Calculated properties

platinum disulphide, 2D form by PET-OMAD-S (machine-learned potential) → lowest zone-center optical phonon frequency (negative if imaginary) 299.9 1/cm
cubic caesium lead bromide, +1% uniaxial strain along [110] by CHGNet 0.3.0 (machine-learned potential) → lowest zone-center optical phonon frequency (negative if imaginary) -27.14 1/cm